crystal, system, method, IP [eV]
SnTe2, 2D form, HSEsol, 5.61